With PBE, we obtain for WO3 (space group Im-3) (remark: doubtful) a direction-averaged hole mass mh (harmonic mean) of 1.898 m_0.
Calculations on CrCa2PO6 (space group Cmc21) with PBE+U yield a lattice parameter along the a axis of 8.945 Å, a b lattice parameter of 11.45 Å and a unit-cell parameter c of 5.348 Å.